DFT results

Crystal & Symmetry & System & Theory & Remark & m$_{e}$* [m₀] \\
\hline
HfTi3O8 & C2/m & -1.5% uniaxial strain along [010] & GFN1-xTB (tight binding) & doubtful & 1.37 \\
Sn$_{2}$GeSiO$_{8}$ & Pm, #6 & under biaxial strain of -0.75% in the (001) plane & PBEsol & - & 0.25 \\
InYTe$_{2}$Cl$_{2}$ & - & ultrathin sheet, +1.2% in-plane biaxial strain & PBE & - & 0.81 \\
LaSO & Cmce & +1.5% uniaxial strain along [100] & PBEsol & - & 0.64 \\
Al$_{3}$PAs$_{2}$ & Imm2, #44 & uniaxial strain ε = -0.5% along [010] & r²SCAN & doubtful & 0.32 \\
InNaPI & R3m, #160 & - & optB88-vdW & - & 0.37 \\
InGa$_{3}$YN$_{5}$ & Imm2, #44 & - & r²SCAN & - & 0.37 \\
Zn2SnGeO6 & R3 & +1.6% biaxial strain in the (0001) plane, other dimensions held & PBEsol & - & 0.18 \\
cubic perovskite MgCsF$_{3}$ & - & uniaxial strain ε = +1.5% along [111] & WC & - & 0.43 \\
Al2AsSb & P3m1 & - & PBEsol & - & 0.12 \\
BaSrZrTiO6 & P4/nmm & - & PBEsol & - & 0.58 \\
Ta$_{2}$O$_{5}$ & Pmmn, #59 & - & mBJ & - & 0.56 \\